Calculated properties

a Si dangling bond (backed by three Si) near the interface of HfO2 on Si(001), 0.7 Å into the Si from interface 2, the lower (001) face of Si against HfO2, total charge 0, reaction: Si-Cl + H2O → Si-OH + HCl by r2SCAN+rVV10 (remark: one path at one site in one model; an end point may not be fully relaxed; the path dips below its end; not checked against measurements) => relative energy of the final state (zero = neutral passivated site alone + H2O gas) -0.29 eV